Calculated properties

When Ca2Cu6P5 in I4/mmm (r2SCAN structure) is calculated with HSE, the ρλ along the a axis at constant λ is 29.0 ×10⁻¹⁶ Ω m², the c-axis ρ₀λ figure of merit in the constant-mean-free-path approximation is 58.6 ×10⁻¹⁶ Ω m² and the resistivity times electron mean free path (same λ for all states, from the directional mean of the conductivity) is 34.8 ×10⁻¹⁶ Ω m².
When AlB2-type hafnium diboride (geometry optimized at the r²SCAN level) is calculated with HSE, the ρλ along the a axis at constant λ is 20.8 ×10⁻¹⁶ Ω m², the c-axis ρ₀λ figure of merit in the constant-mean-free-path approximation is 22.6 ×10⁻¹⁶ Ω m² and the resistivity times electron mean free path (same λ for all states, from the directional mean of the conductivity) is 21.4 ×10⁻¹⁶ Ω m².
When PdTe$_{2}$ (palladium ditelluride) in P$\bar{3}$m1 (geometry optimized at the r²SCAN level) is calculated with GGA-PBEsol (remark: without dispersion, so weakly bound layers or chains may lie too far apart), the ρλ along the a axis at constant λ is 13.0 ×10⁻¹⁶ Ω m², the c-axis ρ₀λ figure of merit in the constant-mean-free-path approximation is 15.5 ×10⁻¹⁶ Ω m² and the resistivity times electron mean free path (same λ for all states, from the directional mean of the conductivity) is 13.8 ×10⁻¹⁶ Ω m².
When CuBe2 in Fd-3m is calculated with HSE (remark: not checked against measurements), the ρλ at constant λ is 13.1 ×10⁻¹⁶ Ω m².
We ran r2SCAN + spin-orbit coupling on HfIrGe in Pnma (structure optimized with r2SCAN, axes chosen so that c > a > b) and found that its ρλ along the a axis at constant λ is 24.9 ×10⁻¹⁶ Ω m², its resistivity–mean free path product for transport along b, constant-λ approximation is 22.3 ×10⁻¹⁶ Ω m², its c-axis ρ₀λ figure of merit in the constant-mean-free-path approximation is 16.7 ×10⁻¹⁶ Ω m² and its resistivity times electron mean free path (same λ for all states, from the directional mean of the conductivity) is 20.7 ×10⁻¹⁶ Ω m².
When ZrCuSn in Pnma (r2SCAN structure, axes b < a < c) is calculated with r2SCAN + spin-orbit coupling, the ρλ along the a axis at constant λ is 14.7 ×10⁻¹⁶ Ω m², the resistivity–mean free path product for transport along b, constant-λ approximation is 27.7 ×10⁻¹⁶ Ω m², the c-axis ρ₀λ figure of merit in the constant-mean-free-path approximation is 29.4 ×10⁻¹⁶ Ω m² and the resistivity times electron mean free path (same λ for all states, from the directional mean of the conductivity) is 21.7 ×10⁻¹⁶ Ω m².
When HgTl in Pm-3m (r2SCAN structure) is calculated with r²SCAN, the ρλ at constant λ is 9.02 ×10⁻¹⁶ Ω m².
We ran LAK on TiPtSi in Pnma (structure optimized with r2SCAN, axes chosen so that c > a > b) and found that its ρλ along the a axis at constant λ is 134 ×10⁻¹⁶ Ω m², its resistivity–mean free path product for transport along b, constant-λ approximation is 77.8 ×10⁻¹⁶ Ω m², its c-axis ρ₀λ figure of merit in the constant-mean-free-path approximation is 96.7 ×10⁻¹⁶ Ω m² and its resistivity times electron mean free path (same λ for all states, from the directional mean of the conductivity) is 97.9 ×10⁻¹⁶ Ω m².
We ran r²SCAN on LuPdAl in P-62m (remark: not checked against measurements; the lattice has imaginary phonons at 295 K in one or more functionals) and found that its ρλ along the a axis at constant λ is 17.7 ×10⁻¹⁶ Ω m², its c-axis ρ₀λ figure of merit in the constant-mean-free-path approximation is 7.73 ×10⁻¹⁶ Ω m² and its direction-averaged ρ₀λ product (constant mean free path approximation) is 12.4 ×10⁻¹⁶ Ω m².
When CaAg2Ge2 in I4/mmm (r2SCAN structure) is calculated with GGA-PBEsol, the ρλ along the a axis at constant λ is 18.6 ×10⁻¹⁶ Ω m², the c-axis ρ₀λ figure of merit in the constant-mean-free-path approximation is 11.3 ×10⁻¹⁶ Ω m² and the resistivity times electron mean free path (same λ for all states, from the directional mean of the conductivity) is 15.3 ×10⁻¹⁶ Ω m².
When Li$_{2}$AuSn$_{2}$ in I4$_{1}$/amd (geometry optimized at the r²SCAN level) is calculated with LAK, the ρλ along the a axis at constant λ is 16.9 ×10⁻¹⁶ Ω m², the c-axis ρ₀λ figure of merit in the constant-mean-free-path approximation is 25.0 ×10⁻¹⁶ Ω m² and the resistivity times electron mean free path (same λ for all states, from the directional mean of the conductivity) is 19.0 ×10⁻¹⁶ Ω m².
When Lu$_{2}$AlSi$_{2}$ in Immm (r2SCAN-optimized geometry with lattice parameters a < b < c) is calculated with HSE, the ρλ along the a axis at constant λ is 18.1 ×10⁻¹⁶ Ω m², the resistivity–mean free path product for transport along b, constant-λ approximation is 10.0 ×10⁻¹⁶ Ω m², the c-axis ρ₀λ figure of merit in the constant-mean-free-path approximation is 25.5 ×10⁻¹⁶ Ω m² and the resistivity times electron mean free path (same λ for all states, from the directional mean of the conductivity) is 15.4 ×10⁻¹⁶ Ω m².